When Ge_Al in AlCo2Si2 [P-3m1, #164] (1-in-9 replacement) is calculated with MACE-MPA-0 (machine-learned potential), the substitutional energy is 1.01 eV. We ran DFT (r2SCAN) on Mn_Co^{0} in Mn3Co2O8 [C2/m, #12] (26-atom supercell, elemental reference states) and found that its energy of formation is -1.70 eV.